We ran HSE06 ΔSCF on r2SCAN+rVV10 geometries on a Mo atom (bonded to 6 C, and to Ga of the surface) of intact adsorbed Mo(CO)6 on adsorbate-free β-Ga$_{2}$O$_{3}$(010) (coverage 0.73 per nm²) (remark: not checked against measurements; the surface is metastable, as it has a lower form; less sure for a transition metal in a compound) and found that its Mo 3d5/2 XPS binding-energy shift relative to Mo bonded to 6 C in gas-phase molybdenum hexacarbonyl is 0.23 eV. When a Mo atom (in ClMoO2; bonded to 2 O and Cl, and to O of the surface) of reacted MoO2Cl2 (split into ClMoO2 (on O and Y) and Cl (on Y)) on fluorinated bixbyite Y$_{2}$O$_{3}$(111) at a bridging F coverage of 3.1 nm⁻² (coverage 0.52 per nm²) is calculated with HSE06 ΔSCF on r2SCAN+rVV10 geometries (remark: not checked against measurements; other products may be lower; less sure, as electrons probably drifted into a level that the hole pulls down; less sure for a transition metal in a compound), the chemical shift of the molybdenum 3d5/2 binding energy relative to Mo with 2 O and 2 Cl neighbours in MoO$_{2}$Cl$_{2}$ vapour is -2.01 eV. When a Mo atom (in ClMoO2; bonded to 2 O and Cl, and to 2 W of the surface) of reacted MoO2Cl2 (split into ClMoO2 (on W) and Cl (on W)) on p(2×1)-O/W(110) (0.5 ML, threefold hollow) (coverage 0.88 per nm²) is calculated with PBEsol ΔSCF on r2SCAN+rVV10 geometries (remark: not checked against measurements; other products may be lower; less sure for a transition metal in a compound), the work-function-corrected Mo 3d5/2 BE shift (adsorbate-free surface Φ added) relative to Mo coordinated by 2 O and 2 Cl in gas-phase MoO$_{2}$Cl$_{2}$ is -5.14 eV. When a Mo atom (in C8H19MoN2S; bonded to 2 N and S, and to O of the surface) of the adsorbed product of the step O-Mo(NtBu)2(NMe2)* + H2S → O-Mo(NtBu)2(SH)* + HNMe2 (earlier: Mo(NtBu)2(NMe2)2 binds at O-H and loses NMe2 as HNMe2) on silanol-terminated SiO$_{2}$ (α-cristobalite, (101) face) with 4.9 single ≡Si–OH sites per nm² (coverage 0.61 per nm²) is calculated with HSE06 ΔSCF on r2SCAN+rVV10 geometries (remark: not checked against measurements; the product may have lower forms; less sure for a transition metal in a compound), the core-level Mo 3d5/2 binding-energy shift (relative to Mo bonded to 4 N in gaseous Mo(NtBu)2(NMe2)2) is 1.06 eV. We ran PBEsol ΔSCF on r2SCAN+rVV10 geometries on a Mo atom (in a molecule with no bond to the surface; bonded to 12 C) of intact adsorbed Mo(C6H6)2 on OH-terminated amorphous Al$_{2}$O$_{3}$ (7.2 OH nm⁻²) (coverage 0.90 per nm²) (remark: not checked against measurements; one small patch, and a learned potential made the glass; the surface is metastable, as it has a lower form; less sure for a transition metal in a compound) and found that its XPS chemical shift of Mo 3d5/2 vs. Mo bonded to 12 C in Mo(C$_{6}$H$_{6}$)$_{2}$(g) is -0.57 eV. We ran r2SCAN ΔSCF on r2SCAN+rVV10 geometries on a Mo atom (in Cl3Mo; bonded to 3 Cl, and to 4 Cu of the surface) of the adsorbed product of the step MoCl4* → MoCl3* + Cl* (earlier: MoCl5 dissociates at its bond to Cl) on clean Cu(111) surface (coverage 1.14 per nm²) (remark: not checked against measurements; the product may have lower forms; about the mean of a spin-split line; less sure for a transition metal in a compound) and found that its vacuum-referenced Mo 3d5/2 binding-energy shift from Mo bonded to 6 C in gas-phase molybdenum hexacarbonyl (using the adsorbate-free surface's work function) is -2.11 eV, its initial-state part of the Mo 3d5/2 shift (relative to Mo bonded to 6 C in gaseous hexacarbonylmolybdenum, after adding the adsorbate-free surface's work function) is 1.05 eV and its final-state (screening) part of the Mo 3d5/2 shift (relative to Mo bonded to 6 C in gaseous hexacarbonylmolybdenum, after adding the adsorbate-free surface's work function) is -3.16 eV. When a Mo atom (bonded to 6 C) of intact adsorbed Mo(CO)6 on clean C54-TiSi$_{2}$(001) slab (coverage 0.64 per nm²) is calculated with r2SCAN ΔSCF on r2SCAN+rVV10 geometries (remark: not checked against measurements; the thin slab distorts; the surface is metastable, as it has a lower form; at best metastable, as a reacted form is lower; less sure for a transition metal in a compound), the vacuum-referenced Mo 3d5/2 binding-energy shift from Mo bonded to 6 C in gas-phase molybdenum hexacarbonyl (using the adsorbate-free surface's work function) is -3.11 eV, the initial-state part of the Mo 3d5/2 shift (relative to Mo bonded to 6 C in gaseous hexacarbonylmolybdenum, after adding the adsorbate-free surface's work function) is -0.70 eV and the final-state (screening) part of the Mo 3d5/2 shift (relative to Mo bonded to 6 C in gaseous hexacarbonylmolybdenum, after adding the adsorbate-free surface's work function) is -2.41 eV.